Simulation summary

Task: estimate the LDA result for orthorhombic LaRu2P2 in Fmmm.
Answer: mean atomic volume 16.8 Å³/atom

Task: estimate the r²SCAN result for LiTl2AlCl6 in Fm-3m.
Answer: CBM effective mass 0.42 mₑ

Q: What does r²SCAN give for hexagonal SrCaNCl in P-6m2?
A: The static dielectric constant κ is 13.1.

Q: What does r2SCAN+D3(BJ) give for trigonal TiPtS2Se2 in P-3m1?
A: The enthalpy of formation is -0.98 eV/atom.

Task: estimate the MS1 result for monoclinic Co2SbAsS2 in P2_1 (+3% uniaxial deformation along [001]).
Answer: calculated lowest direct band-gap energy E_dir 1.171 eV

Task: estimate the HSE06 result for tetragonal RhAg3Zn4 in P4/mmm (remark: doubtful: it includes the strain energy of another functional's geometry).
Answer: enthalpy of formation -0.21 eV/atom

Q: What does HSE06 give for BaBO3 in P1?
A: The calculated lowest direct band-gap energy E_dir is 5.888 eV.

Task: estimate the r²SCAN result for tetragonal Zr4N3 in I4/mmm.
Answer: enthalpy of formation -1.69 eV/atom